Calculated properties

formula	space group	functional	remark	average volume per atom [Å³ per atom]
ordered Na0.5Li0.5O	Cmmm, No. 65	DFT (PBEsol)	-	12
CdHgSSe	Pmn2_1, No. 31	DFT (r2SCAN)	-	27
Cd2GeTe4	I-42m	DFT (r2SCAN)	-	36
AsNSr2Zn	P2_1/m, No. 11	DFT (PBEsol)	-	22
Co4Ge6SnSi	Cm	DFT (r2SCAN)	-	14
Al4GeRu6Si	C2/m, No. 12	PET-MAD-S 1.6 (machine-learned potential)	-	13
Au3In4Sb2	Immm, No. 71	PET-OMat-S (machine-learned potential)	-	26
MoSSe	Pnnm, No. 58	HSE06+D3	-	19
HMgRaSb	P3m1, No. 156	SOGGA	-	26
GeSe2Sn2Te2	C2/m, No. 12	DFT-LDA	-	27
BaFe2Se4	I4/m, No. 87	SevenNet-0 (machine-learned potential)	not the ground state	24
germanium diarsenide	C2/m, No. 12	hybrid DFT (HSE06)	-	19
Cs3F4In	R3m, No. 160	DFT (PBEsol)	-	26
Co4MoNbTi6	I4/mmm, No. 139	DFT (r2SCAN)	-	14
Ca2SSe3Sn2	I4/mmm, No. 139	PET-MAD-S 1.6+D3(BJ) (machine-learned potential)	-	26
BaGe4Sb4Sr	P2/m, No. 10	SevenNet-0 (machine-learned potential)	-	31